First-principles data

* rock-salt TiN: AM05 incompressibility 298 GPa; vs experimental value: bulk modulus = 277 GPa
* WMoN2 [P3m1]: PBE incompressibility 279 GPa
* YNiC2 [Amm2], -1% biaxial strain in the (001) plane: LDA density of states N(E) averaged over approximately EF ± 0.2 eV 0.329 states/eV per atom, ⟨vF⟩ 3.451 10⁵ m/s, strain energy 2.441 meV per atom, average in-plane stress (tensile positive) -3.176 GPa
* WSeTe [Pm], +2% biaxial strain in the (001) plane: PBE+D3(BJ) average volume per atom 23.2 Å³/atom
* GeSi5 [I-4m2]: WC calculated band gap 0.44 eV
* Mg2TiSiO6 [R3], biaxial ε∥ = -1.6%, (10-10) plane: LDA electron effective mass m* 2.10 m₀
* Ge2SSe, two-dimensional structure: HSE06@PBE EA 3.29 eV
* InGaAl4N6 [P3m1], biaxial ε∥ = +1.5%, (0001) plane: LDA calculated band gap 1.54 eV
* HgZnS2 [P63mc]: LDA (remark: without LO-TO splitting) ω_max(Γ) 345 cm⁻¹
* PdP2 [C2/c], biaxial ε∥ = +1.5%, (001) plane: PBEsol (remark: doubtful: the gap is so narrow that the bands may be inverted) direction-averaged hole mass mh (harmonic mean) 0.758 m₀
* NaCuNb2O6 [R3]: LDA (remark: doubtful) direction-averaged hole mass mh (harmonic mean) 3.772 m₀
* La2RuAlO6 [P4/mmm]: rSCAN (remark: doubtful) magnetic moment per atom 0.10 μ_B/atom